DFT results

We ran rev-vdW-DF2 on the reaction Si2H6* → SiH3SiH2* + H* on Si-terminated C54-TiSi2(111) precovered with 3.9 (Cp) per nm² (slab area 1.82 × 10⁻¹⁴ cm² per cell) (remark: the layer has a lower arrangement that the search missed; the saddle has no imaginary mode on a rigid slab; getting through the layer probably has a higher barrier) and found that its breaking Si-H bond distance at the TS is 2.52 Å, its transition-state net Bader charge of the adsorbate is -0.96 e and its zero-point energy correction to the forward activation energy is -0.09 eV.

We ran rev-vdW-DF2 on the cleavage of adsorbed SiH₂Cl₂ to adsorbed SiHCl₂ plus adsorbed H on Ni-terminated δ-Ni₂Si(100) (b < a < c) precovered to 22.9 Ni per nm² (slab area 1.05 × 10⁻¹⁴ cm² per cell) (remark: the saddle is mainly another motion than the bond's breaking) and found that its breaking Si-H bond distance at the TS is 1.51 Å, its absolute value of the transition-state imaginary frequency, frozen slab is 42 cm-1, its transition-state net Bader charge of the adsorbate is -0.01 e and its zero-point energy correction to the forward activation energy is -0.03 eV.

We ran rev-vdW-DF2 on the reaction Si2H6* → SiH3SiH2* + H* on Co/Si-terminated CoSi(100) precovered with 1.9 (EtCp) per nm² (1.56 nm² cell) and found that its breaking Si-H bond distance at the TS is 2.75 Å, its absolute value of the transition-state imaginary frequency, frozen slab is 388 cm-1, its transition-state net Bader charge of the adsorbate is -0.36 e and its zero-point energy correction to the forward activation energy is -0.09 eV.

We ran rev-vdW-DF2 on the elementary step SiH₂F₂* → SiHF₂* + H* on the Si-terminated ZrSi₂(021) surface, axes c < a < b (remark: DFT didn't follow the whole path) and found that its breaking Si-H bond distance at the TS is 1.69 Å, its absolute value of the transition-state imaginary frequency, frozen slab is 35 cm-1, its transition-state net Bader charge of the adsorbate is -0.41 e and its zero-point energy correction to the forward activation energy is -0.03 eV.